## titanium(II) sulfide (space group P-6m2), neutral S vacancy, 36-atom cell
GFN1-xTB (tight binding) results
remark: doubtful: the average over energy may be far from the value at the Fermi level itself, and can even change the other way
near-Fermi-level density of states (DOS, window half-width ≈ 0.4 eV): 2.502 states/eV per atom

## NbSe2 (space group P63/mmc), neutral Nb vacancy, 24-atom cell
revTPSS results
near-Fermi-level density of states (DOS, window half-width ≈ 0.4 eV): 0.584 states/eV per atom

## CSi3 (space group P3m1), neutral Si vacancy (next to 3 C), 36-atom cell
GFN1-xTB (tight binding) results
near-Fermi-level density of states (DOS, window half-width ≈ 0.4 eV): 0.140 states/eV per atom

## Hf4ZrC5 (space group Immm)
r²SCAN results
near-Fermi-level density of states (DOS, window half-width ≈ 0.4 eV): 0.129 states/eV per atom

## Nb8CN7 (space group P-3m1)
GGA-PBEsol results
near-Fermi-level density of states (DOS, window half-width ≈ 0.4 eV): 0.273 states/eV per atom

## B4N3P (space group Cm), C replacing N (site 2 of 3), 1 in 15
GGA-PBEsol results
near-Fermi-level density of states (DOS, window half-width ≈ 0.4 eV): 0.092 states/eV per atom

## Co3Ru (space group P63/mmc)
GGA-PBEsol results
near-Fermi-level density of states (DOS, window half-width ≈ 0.4 eV): 1.442 states/eV per atom
spin polarization near the Fermi level: 16.81 %
largest local magnetic moment (spin contribution): 0.900 Bohr magnetons

## cubic zirconium mononitride, Mo replacing Zr, 1 in 16
GGA-PBEsol results
near-Fermi-level density of states (DOS, window half-width ≈ 0.4 eV): 0.322 states/eV per atom